Calculated properties

formula & case & method & remark & result \\
\hline
the reaction RhCl(CO)2* → Rh(CO)2* + Cl* on Rh(111) precovered with 6.0 O per nm² & 1.01 nm² cell & rev-vdW-DF2 & the barrier may be too high, as the path starts above the reactants' lowest state; the layer rearranges into a higher form than its reference, and a lower one may exist & length of the breaking Rh-Cl bond in the transition state 3.32 Å; abs(ν_imag) at the TS, rigid slab 67 cm^-1; net adsorbate charge at the transition state from Bader analysis -0.14 e; ZPE correction to Ea,fwd -0.04 eV \\
*Al(CH3)2 + *RhCl(CO)2 → *Al(CH3)2Cl + *Rh(CO)2 on the mixed Al/Rh-terminated RhAl(110) surface & - & rev-vdW-DF2 & - & length of the breaking Rh-Cl bond in the transition state 2.76 Å; r(Al···Cl) of the newly forming bond in the transition structure 3.70 Å; abs(ν_imag) at the TS, rigid slab 90 cm^-1; net adsorbate charge at the transition state from Bader analysis -0.63 e; ZPE correction to Ea,fwd -0.05 eV \\
reaction RhCl(CO)2* + Si* → Rh(CO)2* + SiCl* on Si-terminated MnP-type RhSi(011) (axes b < a < c) & - & rev-vdW-DF2 & - & length of the breaking Rh-Cl bond in the transition state 2.68 Å; r(Cl···Si) of the newly forming bond in the transition structure 2.63 Å; abs(ν_imag) at the TS, rigid slab 78 cm^-1; net adsorbate charge at the transition state from Bader analysis -0.30 e; ZPE correction to Ea,fwd -0.01 eV \\